AuCuSn2 [R-3, rhombohedral]
functional: DFT-LDA
lattice constant a: 7.264 Å
length of lattice vector c: 15.70 Å
mass density: 10.37 g/cm3
average nearest-neighbor distance ⟨d_NN⟩: 2.602 Å
minimum first-shell distance around Sn: 2.615 Å
longest center-to-vertex distance in the Sn coordination polyhedron: 2.888 Å

NbMoSi4 [Cmmm, orthorhombic]
functional: WC
ΔH_f: -0.55 eV atom⁻¹

Zn5S3SeTe [R3m, rhombohedral]
functional: DFT (PBE)
remark: doubtful: the gap is so narrow that the bands may be inverted
m_h* (harmonic average over directions): 0.256 m_e

3C-silicon carbide, +3% uniaxial strain along [110], other dimensions held
functional: SevenNet-l3i5 (machine-learned potential)
strain energy per atom: 11.42 meV per atom
applied uniaxial stress (σ > 0 for tension): 11.48 GPa

MgZn2Te3 [P-4m2, tetragonal], +6.75% shear strain between [100] and [001]
functional: HSE06@PBE
computed direct band gap: 2.167 eV

1T-platinum diselenide
functional: rev-vdW-DF2
remark: doubtful
DOS within ~0.2 eV of E_F: 0.241 states/eV per atom
average Fermi velocity: 3.971 10⁵ m/s

ordered Sn0.75Ge0.25O2 [C2/m, monoclinic]
functional: DFT (PBEsol)
lattice constant a: 9.313 Å
lattice parameter b: 6.282 Å
length of lattice vector c: 4.712 Å
mass density: 6.707 g/cm3
average nearest-neighbor distance ⟨d_NN⟩: 1.968 Å
cell angle beta (conventional cell): 90.22 deg

MnNiP2S6 [C2, monoclinic], -2.4% biaxial strain in the (001) plane
functional: rev-vdW-DF2
lattice constant a: 5.742 Å
lattice parameter b: 9.957 Å
length of lattice vector c: 6.661 Å
mass density: 3.345 g/cm3
average nearest-neighbor distance ⟨d_NN⟩: 2.118 Å
minimum first-shell distance around S: 2.031 Å

SrTiO3 [P63/mmc], +2.4% biaxial strain in the (0001) plane
functional: PBE0
computed energy band gap: 3.95 eV
observed: unstrained SrTiO3 (Pm-3m): band gap = 3.2 eV (bulk)

Ga4TeSeS2 [P3m1, trigonal]
functional: MACE-MPA-0+D3(BJ) (machine-learned potential)
mean atomic volume: 23.8 Å³/atom

ordered PdGe0.5Si0.5 [Pmc2_1, orthorhombic]
functional: DFT (PBE)
longest center-to-vertex distance in the Ge coordination polyhedron: 2.893 Å

hcp nickel
functional: DFT (PBEsol)
remark: doubtful
B_0: 230 GPa
observed: Ni (phase not stated): bulk modulus = 186.2 GPa (single crystal, 140 K, cubic, derived from single-crystal elastic constants)